Computed values

[PBEsol] (11-20) rhombohedral ZnSiN2 surface (R3m), 4.6 Å slab: electron affinity = 4.5 eV
[HSE06@PBE] InAlPAs (P3m1), (11-20) surface, 10.3 Å film: electron affinity = 3.8 eV
[HSE06] (11-20) rhombohedral AgGaNBr surface (R3m), 6.7 Å slab: electron affinity = 4.5 eV
[HSE03] KBiS2 (P4/mmm), (110) surface, 17.8 Å film (remark: doubtful: the step to a band edge, which was taken from another method's bands, may not hold here): electron affinity = 4.1 eV